{"compound": "zirconium niobium carbide Zr2Nb2C3", "space_group": "C2/m, #12", "method": "r²SCAN+rVV10", "mean ε2 of the transitions between bands from 800 to 2500 nm": 26.5, "mean absorption of a small sphere in water from 700 to 1350 nm [μm² per μm³]": 5.6, "mean absorption of a small sphere in water from 400 to 700 nm [μm² per μm³]": 13.3}
{"compound": "magnesium mercury selenide MgHg2Se3", "space_group": "Imm2, #44", "system": "temperature: 900, bands: hse06, carriers: electrons, doping: 19", "method": "strained cells' levels (r²SCAN, without spin-orbit coupling)", "electrons' deformation potential [eV]": 3.6}
{"compound": "intermetallic NiZnAl4", "space_group": "P4/mmm, #123", "system": "spin-orbit: if heavy", "method": "linear response in r²SCAN", "electron-phonon coupling λ": 0.28}
{"compound": "joséite-A (Bi4TeS2)", "experiment": "density = 8.18 g/cm³ (joséite, measured on natural mineral)", "method": "r²SCAN+rVV10", "density [g/cm³]": 8.04, "energy above competing phases [meV/atom]": 64, "cohesive energy [eV/atom]": 2.91, "states at Fermi level [per eV per atom]": 0.06}
{"compound": "AsTeSe3 (102) surface", "space_group": "P21/m, #11", "method": "r²SCAN+rVV10", "remark": "perhaps lowered by a distortion", "surface energy [J/m²]": 0.19}
{"compound": "strontium silver tantalum oxide Sr2AgTaO6", "space_group": "P21/m, #11", "system": "(010)-oriented surface", "method": "DFT-r2SCAN", "surface energy [J/m²]": 0.98}
{"compound": "CaUO4 (calcium uranate)", "space_group": "R-3m, #166", "method": "DFT-r2SCAN", "remark": "with a line 75% as strong at 690 cm⁻¹", "strongest Raman line above 50 cm⁻¹ [cm⁻¹]": 522}
{"compound": "AgGa2AsSe2", "space_group": "I-4m2, #119", "method": "r²SCAN+rVV10", "lattice thermal conductivity along a at 300 K by the Boltzmann equation in r2SCAN [W/(m K)]": 2.19, "lattice thermal conductivity along b at 300 K by the Boltzmann equation in r2SCAN [W/(m K)]": 2.19, "lattice thermal conductivity along c at 300 K by the Boltzmann equation in r2SCAN [W/(m K)]": 0.71, "free path beyond which half of the heat is carried at 300 K by the Boltzmann equation in r2SCAN [nm]": 9.5, "mean lattice thermal conductivity with one isotope of each element at 300 K by the Boltzmann equation in r2SCAN [W/(m K)]": 1.72, "share of the heat-carrying phonons' scattering that is by four-phonon collisions at 300 K by the Boltzmann equation in r2SCAN [%]": 27.0}